We ran r²SCAN+rVV10 on the (010) surface of NiV2Se4 (space group C2/m) (6.7 Å film) and found that its work function is 5.12 eV.

We ran r²SCAN on the (100) surface of BaIrRhB2 (space group I-4m2) (5.8 Å film) and found that its average distance from each atom to its closest neighbor is 2.248 Å, its slab thickness between the outermost nuclei is 4.639 Å and its shortest interatomic distance is 1.978 Å.

When a Na_i^0 center in NaBa2Ni3O6 (space group Fmmm) (24-atom cell) is calculated with AM05+U, the net μ_spin per cell is 1.001 Bohr magnetons and the highest spin moment of any atom is 0.533 Bohr magnetons.

When the (100) surface of CrBO4 (space group I-4) (4.6 Å film) is calculated with MS1, the surface energy γ is 0.55 J m-2.

We ran GGA-PBEsol on Ca3MgTi4O12 (space group Pm) and found that its mean atomic volume is 10.8 Å^3/atom.

We ran rVV10 on a film with its surfaces parallel to the (110) planes of MoCr (about 10 Å thick) and found that its average DOS within approximately ±0.2 eV of the Fermi level is 0.973 states/eV per atom.

We ran r²SCAN on the (100) surface of SrPt2SnAs (space group P2_1/m) (9.1 Å film) and found that its average DOS within approximately ±0.2 eV of the Fermi level is 0.508 states/eV per atom.

We ran BEEF-vdW on Al substituting for Ge (site 1 of 4) in Zr5Ti5Ge6 (space group Amm2) (1 in 12) and found that its average DOS within approximately ±0.4 eV of the Fermi level is 0.664 states/eV per atom.

When an Ir_i^0 center in Ir (27-atom cell, from the pure elements) is calculated with MEAM (force field), the defect formation enthalpy ΔH_f is 18.35 eV.

We ran vdW-DF on the (100) surface of La3NOS2 (space group C2/m) (7.8 Å film) (remark: doubtful: it includes the strain energy of another functional's geometry) and found that its surface energy γ is 1.38 J m-2.

When HfTiNbN3 (space group P3m1) is calculated with HSEsol+SOC, the average DOS within approximately ±0.2 eV of the Fermi level is 0.324 states/eV per atom.

When In3Bi3S8 (space group R-3m) is calculated with r²SCAN, the lattice parameter along the a axis is 8.176 Å and the unit-cell parameter c is 19.48 Å.